LDA gives ZrO2 in the tetragonal P42/nmc structure with Sr replacing 6.25% of the cations, charge-balanced by vacancies on 3.12% of the O sites (clamped to the polar phase's (111) plane at 0% biaxial strain, in its own lowest orientation, one quasi-random Zr30Sr2O62 cell) (remark: the same calculation in r2SCAN+rVV10 missed its lab check) an energy relative to the polar orthorhombic Pca2_1 film of -28.2 meV per formula unit.
r2SCAN+rVV10 gives polar orthorhombic (Pca21) Hf0.5Zr0.5O2 with Ce on 12.5% of the cation sites (clamped to the polar phase's (111) plane at -2% biaxial strain, in its own lowest orientation, one quasi-random Hf14Zr14Ce4O64 cell) (remark: not checked against measurements) an energy relative to the polar orthorhombic Pca2_1 film of -0.3 meV per formula unit.
PBEsol predicts that monoclinic P21/c ZrO2 with 6.25% cation-site La doping and 1.56% of O sites vacant for charge compensation (clamped to the polar phase's (001) plane at -2% biaxial strain, in its own lowest orientation, one quasi-random Zr30La2O63 cell) (remark: not checked against measurements) has an energy relative to the polar orthorhombic Pca2_1 film of -15.2 meV per formula unit.
r2SCAN+rVV10 predicts that polar Pca2₁ orthorhombic Hf0.5Zr0.5O2 (clamped to the polar phase's (101) plane at +3% biaxial strain, in its own lowest orientation, one quasi-random Hf16Zr16O64 cell) (remark: not checked against measurements) has an energy relative to the polar orthorhombic Pca2_1 film of 0.0 meV per formula unit.
HSE06 on r2SCAN+rVV10 geometries gives polar orthorhombic (Pca21) ZrO2 with Ba on 6.25% of the cation sites and compensating vacancies on 3.12% of the O sites (clamped to the polar phase's (111) plane at 0% biaxial strain, in its own lowest orientation, one quasi-random Zr30Ba2O62 cell) (remark: not checked against measurements) an energy relative to the polar orthorhombic Pca2_1 film of 0.0 meV per formula unit.
r²SCAN predicts that HfO2 (polar orthorhombic Pca2₁) doped with La on 6.25% of the cation sublattice and charge-balanced by vacancies on 1.56% of O sites (clamped to the polar phase's (111) plane at -2% biaxial strain, in its own lowest orientation, one quasi-random Hf30La2O63 cell) (remark: not checked against measurements) has an energy relative to the polar orthorhombic Pca2_1 film of -0.7 meV per formula unit.
LDA predicts that antipolar HfO2 (Pbca, No. 61) with 3.12% N occupancy of the anion positions and 1.56% of the O positions unoccupied to compensate (clamped to the polar phase's (111) plane at 0% biaxial strain, in its own lowest orientation, Hf32O61N2 cell) (remark: not checked against measurements) has an energy relative to the polar orthorhombic Pca2_1 film of -14.9 meV per formula unit.
LDA predicts that ZrO2 in the tetragonal P42/nmc structure with Ga replacing 6.25% of the cations, charge-balanced by vacancies on 1.56% of the O sites (clamped to the polar phase's (111) plane at -1% biaxial strain, in its own lowest orientation, one quasi-random Zr30Ga2O63 cell) (remark: the same calculation in r2SCAN+rVV10 missed its lab check; the polar phase is strongly distorted) has an energy relative to the polar orthorhombic Pca2_1 film of -25.7 meV per formula unit.
r²SCAN predicts that antipolar orthorhombic (Pbca) HfO2 with Y on 12.5% of the cation sites and compensating vacancies on 3.12% of the O sites (clamped to the polar phase's (001) plane at 0% biaxial strain, in its own lowest orientation, one quasi-random Hf28Y4O62 cell) (remark: not checked against measurements) has an energy relative to the polar orthorhombic Pca2_1 film of -2.4 meV per formula unit.
HSE06 on r2SCAN+rVV10 geometries gives tetragonal (P42/nmc) Hf0.5Zr0.5O2 with Sr on 3.12% of the cation sites and compensating vacancies on 1.56% of the O sites (clamped to the polar phase's (001) plane at -3% biaxial strain, in its own lowest orientation, one quasi-random Zr16Hf15SrO63 cell) (remark: the same calculation in r2SCAN+rVV10 missed its lab check) an energy relative to the polar orthorhombic Pca2_1 film of 7.9 meV per formula unit.
LDA gives HfO2 (polar orthorhombic Pca2₁) doped with Sc on 6.25% of the cation sublattice and charge-balanced by vacancies on 1.56% of O sites (clamped to the polar phase's (111) plane at +3% biaxial strain, in its own lowest orientation, one quasi-random Hf30Sc2O63 cell) (remark: not checked against measurements) an energy relative to the polar orthorhombic Pca2_1 film of 0.0 meV per formula unit.
r²SCAN gives Hf0.5Zr0.5O2 in the tetragonal P42/nmc structure with Mg replacing 6.25% of the cations, charge-balanced by vacancies on 3.12% of the O sites (clamped to the polar phase's (111) plane at +2% biaxial strain, in its own lowest orientation, one quasi-random Hf15Zr15Mg2O62 cell) (remark: the same calculation in r2SCAN+rVV10 missed its lab check; the tetragonal cell is distorted, and is tetragonal only on average) an energy relative to the polar orthorhombic Pca2_1 film of -6.4 meV per formula unit.